According to r2SCAN, for the best-conducting or the mean polarisation, Na4Cu2GeSbS2 in I4/mmm (remark: above a zero of ε1 at 2.92 eV that is too damped to count) has a lowest plasmon energy for the electric field along the most conductive direction or averaged over directions of 14.07 eV. According to r2SCAN, for the best-conducting or the mean polarisation, Ca8Mg2NiPt in Imm2 (wavelength: 633, thickness: 10) has a lowest plasmon energy for the electric field along the most conductive direction or averaged over directions of 9.72 eV. According to r2SCAN, for the best-conducting or the mean polarisation, Co3RhSi8 in Pm-3m (remark: above a zero of ε1 at 1.92 eV that is too damped to count) has a lowest plasmon energy for the electric field along the most conductive direction or averaged over directions of 20.87 eV. At the r2SCAN+rVV10, for the best-conducting or the mean polarisation level, Ta3Si2 in P4/mbm (remark: above a zero of ε1 at 1.38 eV that is too damped to count) shows a lowest plasmon energy for the electric field along the most conductive direction or averaged over directions of 21.16 eV. According to r2SCAN+rVV10, for the best-conducting or the mean polarisation, LiMg4Pd4GeSb3 in R3m has a lowest plasmon energy for the electric field along the most conductive direction or averaged over directions of 2.11 eV. At the r2SCAN, for the best-conducting or the mean polarisation level, Zr6AsS4 in C2/m (wavelength: 633, thickness: 10) (remark: above a zero of ε1 at 0.47 eV that is too damped to count) shows a lowest plasmon energy for the electric field along the most conductive direction or averaged over directions of 19.51 eV. At the r2SCAN, for the best-conducting or the mean polarisation level, CuIn8O8 in Fm-3m (remark: above a zero of ε1 at 1.23 eV that is too damped to count) shows a lowest plasmon energy for the electric field along the most conductive direction or averaged over directions of 13.04 eV. At the PBEsol, for the best-conducting or the mean polarisation level, LiMgAu2Sn2 in P-4m2 (wavelength: 633, thickness: 10) shows a lowest plasmon energy for the electric field along the most conductive direction or averaged over directions of 2.45 eV.